Calculated properties

At the DFT-r2SCAN level, AgIn2NaS2Te2 in #5 shows a lowest optical-branch frequency at the BZ center (negative for an imaginary mode) of 35.35 cm-1, a mean high-frequency relative permittivity of 6.473 and a n_∞ (orientational average) of 2.544.
At the MACE-MPA-0 (machine-learned potential) level, Au2HfZn in #225 shows a V/N of 17.9 Å³/atom.
At the DFT-HSE06 level, LaO6Sc3 in #146 shows a calculated E_g of 6.06 eV.
At the AM05 level, AsCu2LaSi in #107 shows a V/N of 17.1 Å³/atom.
According to MS0, Se8Si2TaY in #119 has an effective mass of electrons of 0.22 m_e.
According to HISS, Rh2In3 in P-3m1 (-2.4% uniaxial strain along [0001]) has an electronic DOS in a window of about ±0.2 eV centered on the Fermi energy of 0.497 states/eV per atom, an energy relative to the unstrained structure of 6.584 meV per atom and a σ (uniaxial, tension positive) of -4.657 GPa.
According to r2SCAN+D3(BJ)-ATM, half-Heusler RhScTe has a V/N of 20.4 Å³/atom.
Experiment gives Ga0.2In0.8P (alloy, F-43m) a band gap of 1.54 eV (single crystal, 300 K, direct, absorption). According to HISS, GaIn4P5 in #44 has a calculated direct band gap of 1.926 eV.
According to DFT-PBEsol, KRbS5 in #8 has a density of 2.244 g/cm^3, a mean nearest-neighbour (NN) spacing of 2.396 Å, a lattice parameter a of 9.105 Å, a length of lattice vector b of 8.684 Å, a lattice constant c of 6.363 Å and a conventional unit cell angle β of 123.1 deg.
According to MN15-L, Hf2NZr in #71 has an electronic DOS in a window of about ±0.2 eV centered on the Fermi energy of 0.635 states/eV per atom and a mean Fermi velocity ⟨v_F⟩ of 3.218 10⁵ m/s.
According to rev-vdW-DF2, C2CuNa in #123 (uniaxial strain ∥ [100]: +1%, transverse dimensions constant) has an energy relative to the unstrained structure of 0.137 meV per atom and a σ (uniaxial, tension positive) of 0.427 GPa.
At the DFT-PBEsol level, Mg2Se4TeZn3 in #160 shows an effective mass of electrons of 0.11 m_e.
At the DFT-PBEsol level, LaPtCu4 in P-6m2 (on the lattice of SrPtCu4) shows a phonon-induced electrical resistivity parallel to the basal plane at room temperature of 27.65 μΩ·cm, a 300 K lattice-scattering resistivity along c of 12.95 μΩ·cm, a dimensionless electron–phonon coupling λ_el-ph of 0.285 and an electron mean free path λ (300 K) of 7.610 nm.
According to rVV10, Se2V3 in #139 (in the unit cell of V3S2) (remark: without LO-TO splitting) has a highest optical phonon frequency at Γ of 370 cm-1.
At the HSE12 level, GePbPt10 in #2 shows a calculated E_g of 0.00 eV.
In the lab, Au (phase not stated) shows a band gap of 0 eV (a metal, no gap). According to GW (G0W0@PBE), hcp Au in P63/mmc (started as hcp) has a calculated E_g of 0.00 eV.